First-principles data

compound	space group	system	theory	computed Eg [eV]
cubic Zr₆InSb	Pm3̄	-	optPBE-vdW	0.00
orthorhombic In₃Te(001) surface	Pnma	film 16.1 angstroms in thickness	HSE06	0.00
Y3PtZn3Si2	P-62m	(10-10) surface, 11.7 Å film	LDA	0.00
rhombohedral NaN₃(101̄0) surface	-	film 6.3 angstroms in thickness	HSE06	3.65
NiCu5Al6	Cmmm	-	r²SCAN	0.00
tetragonal Cu₂PS₄(101) surface	I4̄2m	film 13.8 angstroms in thickness	r2SCAN+D3(BJ)	0.00
La2Au2Al	P4/mbm	(100) surface, 11.8 Å film	HSE06	0.00
TiFeCoSn	F-43m	(110) surface, 6.3 Å film	SOGGA	0.00
tetragonal W₂Al₅(100) surface	P4/mbm	film 18.2 angstroms in thickness	PBEsol	0.00
SrAl2Te4	-	(100) film, about 12 Å thick (on the ordered crystal's own axes), with S for the outermost Te	TASK	3.43
tetragonal Cs₂MnF₂Cl₄(100) surface	I4/mmm	film 3.4 angstroms in thickness	HSE06	2.39
rhombohedral RbNbCl₆(112̄0) surface	R3̄	film 9.4 angstroms in thickness	HSE06	3.57
rhombohedral Hf₂CSe(112̄0) surface	R3m	film 10.1 angstroms in thickness	PBEsol	0.00
trigonal Hg₂Zn₂S₃Te(112̄0) surface	P3m1	film 10.1 angstroms in thickness	LDA	0.66
Zr2Ir6B	Fm-3m	(111) surface, 4.6 Å film	HSEsol	0.00
monoclinic NbTeSeI₂	C2/m	2D sheet, number of layers: 1	HSEsol	1.90